According to DFT (PBEsol), monoclinic AlGa5Si6P6 (Cm) has an orientationally averaged effective hole mass (harmonic average) of 0.271 m_0, a G_Hill of 54.41 GPa, a VRH Young's modulus of 135.0 GPa, a maximum zone-centre vibrational frequency of the computational cell of 500.8 cm^-1, a mixing energy relative to AlSiP and GaSiP in the R3m structure of -2.128 meV per atom and a Poisson's ratio (Voigt–Reuss–Hill average) of 0.241.

At the DFT (PBEsol) level, the (010) surface of Tl2HgSe2 (Pbam) (17.1 Å film) shows a calculated VBM–CBM gap of 0.41 eV.

At the SevenNet-l3i5 (machine-learned potential) level, a neutral Ge-site vacancy in orthorhombic SnGe2SiO8 (Cmmm) (24-site supercell, all Δμ = 0 relative to the elemental phases) shows a defect formation enthalpy ΔHf of 10.27 eV.

At the r2SCAN meta-GGA level, rhombohedral Au5In5Sn2Bi3 (R3m) shows a density of states N(E) averaged over approximately EF ± 0.4 eV of 0.390 states/eV per atom.

According to DFT (PBEsol), a Pb-on-Sb substitution in orthorhombic Pd5Cu2Sb (Fmmm) (on 1 of 4 sublattice sites) has a density of states N(E) averaged over approximately EF ± 0.4 eV of 0.544 states/eV per atom.

At the HSE06 hybrid DFT level, a neutral Si vacancy in Pt5AlSi (P4/mmm) (28-atom cell, from the pure elements) (remark: doubtful: it includes the strain energy of another functional's geometry) shows a defect formation enthalpy ΔHf of 5.18 eV.

According to r2SCAN meta-GGA, a neutral Ga-on-Sc antisite (site 2 of 2) in Sc3Ga3Al2N8 (P-4) (32-atom cell) has a calculated largest spacing between adjacent energy levels near the Fermi level of 3.357 eV and a calculated energy gap between occupied and unoccupied states of 3.357 eV.

According to DFT (PBEsol), a neutral Ru-on-Pt antisite defect in tetragonal RuPt4Cu2Al (P4/mmm) (32 atoms/cell) has a density of states N(E) averaged over approximately EF ± 0.4 eV of 0.893 states/eV per atom.

At the MS0 level, a sheet of MgPt3O8 (R-3m) (1 layer) (remark: doubtful: it includes the strain energy of another functional's geometry) shows a ΔHf of -0.85 eV per atom.

According to SevenNet-l3i5 (machine-learned potential), tetragonal Pt2Ni5 (I4/mmm) has a cell volume per atom of 12.8 Å³/atom.

At the HSE06 hybrid DFT level, the tetragonal Ag2SiAs2(110) surface (I-42d) (film thickness 12.0 Å) shows a calculated VBM–CBM gap of 1.53 eV.

According to r²SCAN+SOC, rhombohedral HfZr2NbN4 (R3m) (remark: doubtful: it includes the strain energy of another functional's geometry) has a ΔHf of -1.73 eV per atom.